Calculated properties

Formula, Symmetry, System, Method, Remark, Result, measured
Cs2CoRhS4, Imm2, -, HSE, doubtful: the cell and its end members may not have kept one structure, mixing enthalpy with respect to Immm CsCoS₂ and Immm CsRhS₂ 35.75 meV per atom, -
La₂BCl, R3̄m, -, HSE, -, enthalpy of formation -0.95 eV atom⁻¹, -
CsBe₂Cl₅, C2, -, r²SCAN, -, calculated bandgap 6.71 eV, -
CuZn₃Te₄, P4̄3m, ε_biax = -2% in the (110) plane, MACE-MPA-0 (machine-learned potential), -, strain-induced change in total energy 4.937 meV per atom; direction-averaged in-plane stress σip (positive for tension) -1.339 GPa, -
VTe₂, R3m, in the TaTe₂ lattice, rVV10, -, magnetic moment 0.33 μB per atom, -
AlInGa2As3Sb, Amm2, +3% biaxial strain in the (001) plane, HISS+SOC, -, calculated bandgap 0.51 eV, -
In₂AlN₃, Cmc2₁, -, HSE, -, calculated min. direct gap 2.068 eV, -
Mo4Ir3Rh, I4/mmm, -, DFT-LDA, doubtful: it includes the strain energy of another functional's geometry, mixing enthalpy with respect to P4/mmm MoIr and P4/mmm MoRh -2.039 meV per atom, -
InGa₃P₄, Pmm2, -, r²SCAN, -, enthalpy of formation -0.47 eV atom⁻¹, -
ZrS₂, P6₃mc, "(0001)-plane biaxial strain: -4.5%, cell clamped out of plane", HSE06+D3, -, lowest ω_opt(Γ) (< 0 if imaginary) 19.65 cm⁻¹, -
ZrNi2P2, P-3m1, -, PET-OMat-S (machine-learned potential), -, enthalpy of formation -0.93 eV atom⁻¹, -
YInTe₂, R3̄m, -, PBEsol on HSE06 bands + SOC, -, "electron mobility averaged over all directions at 300 K 32.14 cm² V⁻¹ s⁻¹; ab-plane electron mobility μe at T = 300 K 42.95 cm² V⁻¹ s⁻¹; μe,∥c (300 K) 10.51 cm² V⁻¹ s⁻¹; hole mobility μh at 300 K (averaged over directions) 373.8 cm² V⁻¹ s⁻¹; hole mobility perpendicular to the c axis at 300 K 340.9 cm² V⁻¹ s⁻¹; c-axis μp at 300 K 439.6 cm² V⁻¹ s⁻¹", -
Ba₂InPO₆, Fm3̄m, ε_biax = +1.5% in the (001) plane, HSE, -, lowest ω_opt(Γ) (< 0 if imaginary) 135.4 cm⁻¹, -
chalcopyrite BeSiAs2, I-42d, -, PET-OMAD-S (machine-learned potential), -, elastic stiffness constant C44 66.44 GPa; largest normal-mode wavenumber at the simulation cell's Brillouin-zone center 557.7 cm⁻¹; VRH Poisson's ratio 0.224; longitudinal wave speed cL in a polycrystal 5.930 km s⁻¹; polycrystalline shear wave velocity 3.538 km s⁻¹; θD from the mean sound velocity 438.4 K, -
half-Heusler HfCoBi, -, -, r²SCAN, -, electron band mass 1.38 m₀, -
ZrPt₂S₂Te₄, P3m1, pressurized to 1 GPa, rVV10, -, V/N 24.6 Å³/atom, -
MoAl₃Cu₂, P4/mmm, -, LAK, doubtful: it includes the strain energy of another functional's geometry, enthalpy of formation -0.12 eV atom⁻¹, -
Zr₂HfNbSe₈, C2/m, "(100)-plane biaxial strain: +2%, cell clamped out of plane", HSE, -, average DOS within approximately ±0.4 eV of the Fermi level 0.315 states/eV per atom, -
rhombohedral Bi₂Te₃, R3̄m, uniaxial strain ε = +1.5% along [112̄0], RS-DDH, -, calculated min. direct gap 0.570 eV, unstrained Bi2Te3 (R-3m): smallest direct gap = 0.18 eV
In3Ga2AlP6, P3m1, -, PET-MAD-S 1.6 (machine-learned potential), -, elastic stiffness constant C44 31.42 GPa; VRH Poisson's ratio 0.275; HV (empirical estimate) 5.769 GPa; longitudinal wave speed cL in a polycrystal 5.416 km s⁻¹; polycrystalline shear wave velocity 3.019 km s⁻¹; θD from the mean sound velocity 351.9 K, -
BaMg₂AgZn, I4mm, -, HISS+SOC, -, average DOS within approximately ±0.2 eV of the Fermi level 0.611 states/eV per atom, -
LaLuS₂, R3m, -, AM05, doubtful, mean Fermi speed 4.060 10⁵ m/s, -
TaTiSi₂C₄, P3m1, -, PET-OMAD-S (machine-learned potential), without LO-TO splitting, highest Γ-point phonon frequency 812 cm⁻¹, -
Sr₂GaNbO₆, I4/m, -, RPA@r²SCAN, -, enthalpy of formation -2.97 eV atom⁻¹, -